Simulation summary

Within r2SCAN+D3(BJ), monoclinic Y<sub>2</sub>OBr<sub>2</sub> (#12) is found to have an average spacing between adjacent layers of 9.860 Å.
monoclinic Zr<sub>2</sub>HfSe<sub>3</sub>Te<sub>3</sub> (#8) was studied in r2SCAN+D3(BJ), where its average spacing between adjacent layers equals 6.582 Å.
Within r2SCAN+D3(BJ), monoclinic MoV<sub>2</sub>Se<sub>6</sub> (#12) is found to have an average spacing between adjacent layers of 6.324 Å.
Within r2SCAN+rVV10, monoclinic SnGeSSe (#11) is found to have an average spacing between adjacent layers of 11.21 Å.
tolbachite (CuCl<sub>2</sub>) was studied in rev-vdW-DF2, where its average spacing between adjacent layers equals 5.669 Å.
monoclinic Sn<sub>3</sub>Zr<sub>2</sub>S<sub>7</sub>Se<sub>3</sub> (#8) was studied in HSE06+D3, where its average spacing between adjacent layers equals 6.189 Å.
Within HSE06+D3, Hf4SnS10 (C2/m) is found to have an average spacing between adjacent layers of 6.051 Å.
Within rVV10, monoclinic MnAsSe<sub>4</sub> (#12) is found to have an average spacing between adjacent layers of 5.809 Å.
Within r2SCAN+D3(BJ), Hf2ZrSe6 (C2/m) is found to have an average spacing between adjacent layers of 6.189 Å.
Zr4Se3Te5 (Pm) was studied in r2SCAN+D3(BJ), where its average spacing between adjacent layers equals 6.582 Å.
monoclinic Bi<sub>2</sub>NiF<sub>8</sub> (#12) was studied in r2SCAN+rVV10 (remark: not the ground state), where its average spacing between adjacent layers equals 4.030 Å.
monoclinic InSbSe (#8) was studied in HSE06+D3, where its average spacing between adjacent layers equals 7.365 Å.
Within r2SCAN+D3(BJ), monoclinic Sb2SSeTe (C2/m) is found to have an average spacing between adjacent layers of 9.843 Å.
monoclinic BaSe<sub>2</sub>O<sub>5</sub> (#15) was studied in HSE06+D3, where its average spacing between adjacent layers equals 5.929 Å.
TlAu3O6 (C2/m) was studied in HSE06+D3, where its average spacing between adjacent layers equals 3.574 Å.
monoclinic MoWS<sub>3</sub>Te (#6) was studied in HSE06+D3, where its average spacing between adjacent layers equals 6.597 Å.
monoclinic MoZrTe<sub>4</sub> (#8) was studied in r2SCAN+rVV10, where its average spacing between adjacent layers equals 6.902 Å.
monoclinic ordered MoS<sub>1.5</sub>Te<sub>0.5</sub> (#12) was studied in HSE06+D3, where its average spacing between adjacent layers equals 6.581 Å.
Within HSE06+D3, CdSbO2F (P21/m) is found to have an average spacing between adjacent layers of 5.340 Å.
monoclinic SnHfSSe<sub>3</sub> (#6) was studied in r2SCAN+D3(BJ), where its average spacing between adjacent layers equals 6.159 Å.
monoclinic MoW<sub>2</sub>S<sub>4</sub>Te<sub>2</sub> (#8) was studied in HSE06+D3, where its average spacing between adjacent layers equals 6.609 Å.
monoclinic VHfSe<sub>3</sub>Te (#8) was studied in rVV10, where its average spacing between adjacent layers equals 6.460 Å.
monoclinic VHf<sub>2</sub>S<sub>2</sub>Se<sub>4</sub> (#8) was studied in r2SCAN+D3(BJ), where its average spacing between adjacent layers equals 6.062 Å.
Within r2SCAN+rVV10, monoclinic LiSO<sub>3</sub>F (#12) is found to have an average spacing between adjacent layers of 4.645 Å.
Within rVV10, TiVPtSe6 (Cm) is found to have an average spacing between adjacent layers of 5.983 Å.
Within rVV10, InTaOBr4 (C2) is found to have an average spacing between adjacent layers of 6.253 Å.
Within HSE06+D3, monoclinic Ga<sub>2</sub>Te<sub>5</sub> (#12) is found to have an average spacing between adjacent layers of 6.757 Å.
Within r2SCAN+D3(BJ), monoclinic Nb<sub>2</sub>CuSe<sub>6</sub> (#12) is found to have an average spacing between adjacent layers of 6.233 Å.
monoclinic PtZrSSe<sub>3</sub> (#6) was studied in HSE06+D3, where its average spacing between adjacent layers equals 6.055 Å.
Ta2Te2Se (C2/m) was studied in r2SCAN+D3(BJ), where its average spacing between adjacent layers equals 6.956 Å.
monoclinic TaSe<sub>3</sub> (#11) was studied in r2SCAN+D3(BJ), where its average spacing between adjacent layers equals 8.143 Å.
monoclinic ZrHf<sub>4</sub>STe<sub>9</sub> (#8) was studied in r2SCAN+D3(BJ), where its average spacing between adjacent layers equals 6.749 Å.